First-principles data

amorphous SiO2 surface bearing 4.1 OH groups per nm², reaction O-H* + MoO2Cl2 → O-MoO2Cl* + HCl at a full inhibitor layer of 1,2,4-triazole (bound by triazole + OH* → C2H2N3* + H2O; 3.4 per nm²), 1.45 nm² surface unit cell, gas-phase pressure of 10 Pa
functional: transition-state theory on rev-vdW-DF2//r²SCAN+rVV10
remark: not checked against measurements; one patch of a glass that a learned potential made; the slab has a lower form; with estimated vibrations
log10 of the rate constant of the reaction from the adsorbed state in s⁻¹ (400 °C): -5.6